When wurtzite Al0.75Sc0.25N with 8.33% B on the cation sublattice (stress-free, one quasi-random Al32Sc12B4N48 cell, single domain) is calculated with DFT (LDA) (remark: the same calculation in r2SCAN+rVV10 missed its lab check), the 33 component of the piezoelectric strain tensor d is 18.9 pm/V, the 31 component of the piezoelectric strain tensor d is -6.8 pm/V, the 15 component of the piezoelectric strain tensor d is -2.8 pm/V and the clamped-film piezoelectric coefficient d33,f along c is 11.27 pm/V.
When substitutional F at the O site in a-InGaZnO with In:Ga:Zn = 10:1:1 (at an O site originally bonded to Ga at 1.86 Å, In at 2.18 Å, In at 2.24 Å, In at 2.28 Å, Fermi level at the conduction band minimum, against ½F2 and ½O2) is calculated with DFT-HSE06 (remark: a learned potential made the glass; not checked against measurements; one site in one model; in a larger cell the conduction band may take its electrons), the defect formation energy, q = -1 is 0.56 eV.
We ran r²SCAN+rVV10 on an N dangling bond (backed by three Ga) near the interface of Si3N4 on the polar faces of GaN (0.8 Å into the GaN from interface 2, the N face, (000-1), of GaN against Si3N4, total charge 0, reaction: N-H + H′2 → N-H′ + HH′) (remark: one path at one site in one model; more than one step, with one saddle converged; not checked against measurements) and found that its energy of the activated complex (ref. charge-neutral passivated site alone and free H2) is 1.74 eV.
We ran HSE06 on r²SCAN geometries on an O atom (bonded to 1 In and 2 Ga; 3.86 Å from the defect) at an O vacancy holding one H (charge -1; as H on metal; the missing O was bonded to 3 In and 1 Ga; nearest metals In at 2.1 Å, In at 2.3 Å, Ga at 2.4 Å, In at 2.6 Å and Ga at 3.7 Å) in a-InGaZnO4 (remark: such values missed their lab check; a learned potential made the glass; metals trap two of the electrons, and in HSE06 such forms are almost never as stable as charge +1) and found that its oxygen-17 quadrupolar coupling C_Q is 5.48 MHz.
We ran TASK on substitutional silicon (Si_In) near the interface in an amorphous HfO2-on-In2O3 stack, both layers amorphous (3.1 Å into the amorphous In2O3 from interface 1) (remark: one site in one model; shallow levels aren't counted; includes a wider rearrangement of the stack) and found that its energetically favored charge state with the Fermi level at the top of the valence band of amorphous In2O3 is 3 e and its stable charge state at the CBM of amorphous In2O3 is 1 e.
We ran transition-state theory with Eckart tunneling on r²SCAN-D4//ωB97X-D3(BJ) on the reaction of SiH2I2 with HCOOH to form SiHI2OCHO and H2 in the gas phase (remark: the same calculation in ωB97M-V missed its lab check on rates) and found that its log10 of the high-pressure-limit rate constant (cm³ molecule⁻¹ s⁻¹) at 100 °C is -24.3, its log10 of the high-pressure-limit rate constant (cm³ molecule⁻¹ s⁻¹) at 200 °C is -22.4, its log10 of the high-pressure-limit rate constant (cm³ molecule⁻¹ s⁻¹) at 300 °C is -21.1 and its log10 of the high-pressure-limit rate constant (cm³ molecule⁻¹ s⁻¹) at 400 °C is -20.2.
When the reaction N-H* + HfCp2Cl2 → N-Hf(C5H5)2Cl* + HCl (HfCp2Cl2 = dichlorobis(cyclopentadienyl)hafnium) at a full inhibitor layer of acetic acid (bound by AcOH + NH2* → C2H3O2* + NH3; 4.3 per nm²) on a-Si3N4 with an areal density of 4.3 per nm² for NH2 and 4.3 per nm² for NH (1.16 nm² cell) is calculated with r²SCAN+rVV10 (remark: not checked against measurements; its edge-sharing tetrahedra may be unusually reactive; one patch of a glass that a learned potential made; the slab has a lower form), the reaction energy including product desorption, relative to the separated reactants is 2.06 eV.
When an intermediate in the gas-phase exchange of ligands between Rh(CH2CHCH2)(CO)2 and BH3 to give RhH(CO)2 and BH2CH2CHCH2 (singlet, with both the old and the new bonds) is calculated with PBE0-D3(BJ)//ωB97X-D3(BJ) (remark: not checked against measurements), the relative enthalpy at 298 K (vs. separated reactants) is -94.1 kJ mol⁻¹.
When Mo(CO)6 adsorbed on amorphous SiO2 with 4.1 OH/nm² (1.45 nm² cell) is calculated with transition-state theory on optB88-vdW//r²SCAN+rVV10 (remark: not checked against measurements; one patch of a glass that a learned potential made; the slab has a lower form), the Arrhenius Ea for molecular desorption at 250 °C is 0.84 eV, the log10 of the rate coefficient for molecular desorption in s⁻¹ at 150 °C is 7.5, the log10 of the rate coefficient for molecular desorption in s⁻¹ at 250 °C is 9.5, the log10 of the rate coefficient for molecular desorption in s⁻¹ at 350 °C is 10.8 and the log10 of the rate coefficient for molecular desorption in s⁻¹ at 450 °C is 11.7.
When P in place of one Ta atom 0.9 Å below the N-terminated ε-TaN(10-11) surface (P relaxes off the site) is calculated with RPBE on rescaled rev-vdW-DF2 geometries (remark: the same calculation in rev-vdW-DF2 missed its lab check on pure metals; metastable, as a structure with a displaced host atom lies lower), the formation energy of substitutional P at the Ta site relative to PH3(g) − 3/2 H2(g) and Ta(s) is 2.11 eV and the seg. energy (ref. like site at depth 3.3 Å, negative favors this site) is -2.08 eV.
We ran detailed balance with unit sticking on RPBE//rev-vdW-DF2 on ZnCl2(ads) on Co(0001) (remark: the same calculation in rev-vdW-DF2 missed its lab check on binding energies; some starts fell apart, so it may be short-lived) and found that its base-10 logarithm of the desorption rate constant in s⁻¹ at 200 °C is 10.3, its base-10 logarithm of the desorption rate constant in s⁻¹ at 300 °C is 11.0 and its base-10 logarithm of the desorption rate constant in s⁻¹ at 400 °C is 11.6.
When an antiparallel-stacked PtS2 bilayer (interlayer sliding, AbC AcB → AbC BaC) (at +2% biaxial strain, sites lettered from the bottom, anions in capitals) is calculated with r²SCAN+rVV10 (remark: not checked against measurements), the maximum interlayer shear stress is 547 MPa, the monolayer 2D elastic constant C11 is 90.8 N/m and the monolayer 2D elastic constant C12 is 20.3 N/m.